First-principles data

Pt on Ga's site in InGaZnO4 [P2/m] (Ga and Zn ordered in rows, charge 0, spin 1/2, about Cs symmetry, nucleus: Zn with 4 O at 1.98 to 2.01 Å, 3.11 Å from the atom with the most spin, mean of 2 alike) was studied in PBEsol on HSE06 geometries (remark: the isotropic part lacks core polarization), where its ⁶⁷Zn Fermi contact parameter a equals -3.89 MHz and its axial component (A∥ − A_iso)/2 of the ⁶⁷Zn hyperfine tensor equals -1.22 MHz.